Calculated properties

crystal, symmetry, case, functional, remark, gallium-69 contact hyperfine constant [MHz], dipolar hyperfine coupling T(⁶⁹Ga) (A∥ = A_iso + 2T) [MHz]
wurtzite gallium mononitride, "P63mc, hexagonal", "defect pair of Sn incorporated on the Ga sublattice and a N monovacancy (SnGa–VN), charge +1, spin 1/2, about C1 symmetry, nucleus: Ga with 3 N at 1.92 to 1.96 Å, with the most spin", HSE06, the isotropic part lacks core polarization, 703, 38.9